1. LiNi3AlO5 (No. 12), (151) facet: r2SCAN+U surface energy per unit area 1.06 J/m2
2. CaSnF4 (P4/mmm): hybrid DFT (HSE06) computed min. direct gap 5.04 eV, computed band gap with SOC 4.51 eV
3. Hf3GeO8 (No. 121), temperature: 300: DFT-PBEsol κL along the c axis at 300 K from the phonon BTE with PBEsol 2.69 W/m-K
4. eta-Hf3N2 (R-3m): DFT (r2SCAN) plasma energy ħω_p (r2SCAN) 3.61 eV, r2SCAN resistivity of a square wire of width 8 nm at 300 K 37.7 μΩ cm, phonon contribution to the electrical resistivity at 77 K (Ziman formula) 3.72 μΩ cm, Drude mean free time of electrons at 300 K from the r2SCAN functional 12.8 fs, r2SCAN relative temperature coefficient of the electron-phonon resistivity, d(ln ρ)/dT, at 300 K 0.409 % per K, resistivity anisotropy ρ_max/ρ_min (r2SCAN) 1.82